DFT results

## CsCl-type RuAl(110) with one surface Al vacancy per cell, 101 Å² surface cell
r2SCAN + Boltzmann transport results
remark: this method missed its lab check on pure metals
non-specularity 1 − p of electron scattering (0 if specular): 0.758
resistivity increase due to surface scattering times film thickness, per surface, for thick films, averaged over the direction of current flow: 8.26 μΩ cm nm
Δρ·d per surface, thick-film limit, I ∥ [001]: 4.10 μΩ cm nm
Δρ·d per surface, thick-film limit, I ∥ [11̄0]: 12.42 μΩ cm nm
diffuse surface scattering cross section per defect: 34.9 Å²
surface-defect resistivity increase times thickness, referred to the clean surface, per 1 nm⁻² of defects: 3.80 μΩ cm nm

## (100) facet of body-centred cubic W with 8.1 F atoms per 100 Å² placed on it at random and then annealed, mean of 2 realizations, slab cross-section 161 Å²
r2SCAN + Boltzmann transport results
remark: this method missed its lab check; the bare face reconstructs in this cell
non-specularity 1 − p of electron scattering (0 if specular): 0.684
surface-scattering contribution to the resistivity–thickness product per surface, thick-film limit: 13.31 μΩ cm nm

## thin melt-quenched Ta cap on face-centered cubic Ir(111), layer areal density 26 atoms/nm², average of 2 samples, 102 Å² in-plane cell
PBEsol + Boltzmann transport results
remark: the same calculation in r2SCAN missed its lab check; a learned potential made the layer; so thin a layer can crystallize, which makes the result depend on the cell
non-specularity 1 − p of electron scattering (0 if specular): 0.751
surface-scattering contribution to the resistivity–thickness product per surface, thick-film limit: 4.41 μΩ cm nm

## Si-terminated fluorite NiSi2(111) with 7.3 N atoms per nm², deposited at random and annealed, mean of 2 samples, cut with its top layer 0.78 Å above the next (Ni) layer, 151 Å² surface cell
r2SCAN + Boltzmann transport results
remark: this method missed its lab check on pure metals
non-specularity 1 − p of electron scattering (0 if specular): 0.715
surface-scattering contribution to the resistivity–thickness product per surface, thick-film limit: 21.68 μΩ cm nm

## hcp Ru(10-10) with one surface Ru vacancy per cell, termination whose next layer down is at a depth of 0.78 Å, surface supercell area 92 Å²
LAK + Boltzmann transport results
remark: the same calculation in r2SCAN missed its lab check
non-specularity 1 − p of electron scattering (0 if specular): 0.694
resistivity increase due to surface scattering times film thickness, per surface, for thick films, averaged over the direction of current flow: 4.69 μΩ cm nm
Δρ·d per surface, thick-film limit, I ∥ [12̄10]: 6.08 μΩ cm nm
Δρ·d per surface, thick-film limit, I ∥ [0001]: 3.30 μΩ cm nm
diffuse surface scattering cross section per defect: 21.9 Å²
surface-defect resistivity increase times thickness, referred to the clean surface, per 1 nm⁻² of defects: 1.48 μΩ cm nm

## Si-terminated C11b-WSi₂(001) surface, atomically flat and clean, termination with the outermost layer 1.32 Å above the (Si) layer beneath it, primitive surface unit cell
PBEsol+SOC + Boltzmann transport results
remark: the same calculation in r2SCAN missed its lab check on pure metals
non-specularity 1 − p of electron scattering (0 if specular): 0.031
surface-scattering contribution to the resistivity–thickness product per surface, thick-film limit: 1.73 μΩ cm nm
surface diffuseness 1 − p of the unrelaxed structure (0 = fully specular): 0.023
(ρ_film − ρ_0)·t/2 for a thick film with two identical, totally diffuse surfaces: 55.48 μΩ cm nm

## MnP-type NiSi(010) with a flat, clean surface, 114 Å² surface cell
PBEsol + Boltzmann transport results
remark: the same calculation in r2SCAN missed its lab check on pure metals
non-specularity 1 − p of electron scattering (0 if specular): 0.394
resistivity increase due to surface scattering times film thickness, per surface, for thick films, averaged over the direction of current flow: 8.56 μΩ cm nm
Δρ·d per surface, thick-film limit, I ∥ [100]: 5.69 μΩ cm nm
Δρ·d per surface, thick-film limit, I ∥ [001]: 11.40 μΩ cm nm
surface diffuseness 1 − p of the unrelaxed structure (0 = fully specular): 0.337
(ρ_film − ρ_0)·t/2 for a thick film with two identical, totally diffuse surfaces: 21.74 μΩ cm nm

## D513 Ni2Al3(11-20) under a thin melt-quenched Al2O3 layer, layer of 52 atoms per nm², mean of 2 samples, 135 Å² surface cell
r2SCAN + Boltzmann transport results
remark: this method missed its lab check on pure metals; a learned potential made the layer
non-specularity 1 − p of electron scattering (0 if specular): 0.742
resistivity increase due to surface scattering times film thickness, per surface, for thick films, averaged over the direction of current flow: 22.56 μΩ cm nm
Δρ·d per surface, thick-film limit, I ∥ [0001]: 26.13 μΩ cm nm
Δρ·d per surface, thick-film limit, I ∥ [11̄00]: 18.98 μΩ cm nm

## flat, adsorbate-free fcc Ir(100) surface, (1×1) surface cell
PBEsol + Boltzmann transport results
remark: the same calculation in r2SCAN missed its lab check
non-specularity 1 − p of electron scattering (0 if specular): 0.276
surface-scattering contribution to the resistivity–thickness product per surface, thick-film limit: 2.02 μΩ cm nm
surface diffuseness 1 − p of the unrelaxed structure (0 = fully specular): 0.282
(ρ_film − ρ_0)·t/2 for a thick film with two identical, totally diffuse surfaces: 7.34 μΩ cm nm

## bcc Mo(110) capped with a thin melt-quenched SiC layer, layer areal density 45 atoms/nm², average of 2 samples, 112 Å² in-plane cell
PBEsol + Boltzmann transport results
remark: the same calculation in r2SCAN missed its lab check; a learned potential made the layer
non-specularity 1 − p of electron scattering (0 if specular): 0.759
resistivity increase due to surface scattering times film thickness, per surface, for thick films, averaged over the direction of current flow: 7.78 μΩ cm nm
Δρ·d per surface, thick-film limit, I ∥ [001]: 9.06 μΩ cm nm
Δρ·d per surface, thick-film limit, I ∥ [11̄0]: 6.47 μΩ cm nm

## D022 Al3Hf(112) roughened by a half-monolayer strip of its own atoms between two straight steps, steps about 11.1 Å apart, 116 Å² surface cell
PBEsol+SOC + Boltzmann transport results
remark: the same calculation in r2SCAN missed its lab check on pure metals
non-specularity 1 − p of electron scattering (0 if specular): 0.665
resistivity increase due to surface scattering times film thickness, per surface, for thick films, averaged over the direction of current flow: 17.78 μΩ cm nm
size-effect resistivity increase × thickness for one surface (thick film, J ∥ [111̄], J ∥ steps): 18.09 μΩ cm nm
(ρ − ρ_bulk)·t per surface of a thick film (current along [11̄0], ⊥ steps): 17.46 μΩ cm nm

## Al-terminated θ-CuAl₂(110) surface with one Ti adatom per supercell, cut with its top layer 1.35 Å above the next (Al) layer, termination variant 1, 163 Å² surface cell
PBEsol + Boltzmann transport results
remark: the same calculation in r2SCAN missed its lab check on pure metals
non-specularity 1 − p of electron scattering (0 if specular): 0.553
resistivity increase due to surface scattering times film thickness, per surface, for thick films, averaged over the direction of current flow: 6.90 μΩ cm nm
Δρ·d per surface, thick-film limit, I ∥ [001]: 6.02 μΩ cm nm
Δρ·d per surface, thick-film limit, I ∥ [11̄0]: 7.80 μΩ cm nm
diffuse surface scattering cross section per defect: 28.8 Å²
surface-defect resistivity increase times thickness, referred to the clean surface, per 1 nm⁻² of defects: 3.60 μΩ cm nm

## bcc W(110) capped with a thin melt-quenched Al₂O₃ layer, layer areal density 48 atoms/nm², average of 2 samples, 114 Å² in-plane cell
r2SCAN + Boltzmann transport results
remark: this method missed its lab check; a learned potential made the layer
non-specularity 1 − p of electron scattering (0 if specular): 0.527
resistivity increase due to surface scattering times film thickness, per surface, for thick films, averaged over the direction of current flow: 7.66 μΩ cm nm
Δρ·d per surface, thick-film limit, I ∥ [001]: 9.15 μΩ cm nm
Δρ·d per surface, thick-film limit, I ∥ [11̄0]: 6.18 μΩ cm nm

## D513 Cu2Al3(11-20) with one adsorbed O atom per cell, surface area per cell: 142 Å²
LAK + Boltzmann transport results
remark: the same calculation in r2SCAN missed its lab check on pure metals; a wider cell would probably scatter more
non-specularity 1 − p of electron scattering (0 if specular): 0.461
resistivity increase due to surface scattering times film thickness, per surface, for thick films, averaged over the direction of current flow: 13.11 μΩ cm nm
Δρ·d per surface, thick-film limit, I ∥ [0001]: 17.17 μΩ cm nm
Δρ·d per surface, thick-film limit, I ∥ [11̄00]: 8.97 μΩ cm nm
diffuse surface scattering cross section per defect: 19.5 Å²
surface-defect resistivity increase times thickness, referred to the clean surface, per 1 nm⁻² of defects: 5.54 μΩ cm nm

## H-terminated fcc Rh(100) (ordered 1×1 adlayer, θ = 1 ML), (1×1) surface cell
LAK + Boltzmann transport results
remark: the same calculation in r2SCAN missed its lab check; the layer's order was imposed; the layer has no moiré or disorder to scatter from
non-specularity 1 − p of electron scattering (0 if specular): 0.353
surface-scattering contribution to the resistivity–thickness product per surface, thick-film limit: 2.33 μΩ cm nm

## CsCl-type IrAl(110) with one adsorbed Ta atom per cell, 101 Å² surface cell
PBEsol+SOC + Boltzmann transport results
remark: the same calculation in r2SCAN missed its lab check on pure metals; a wider cell would probably scatter more
non-specularity 1 − p of electron scattering (0 if specular): 0.387
resistivity increase due to surface scattering times film thickness, per surface, for thick films, averaged over the direction of current flow: 16.81 μΩ cm nm
Δρ·d per surface, thick-film limit, I ∥ [001]: 13.86 μΩ cm nm
Δρ·d per surface, thick-film limit, I ∥ [11̄0]: 19.67 μΩ cm nm
diffuse surface scattering cross section per defect: 19.7 Å²
surface-defect resistivity increase times thickness, referred to the clean surface, per 1 nm⁻² of defects: 8.57 μΩ cm nm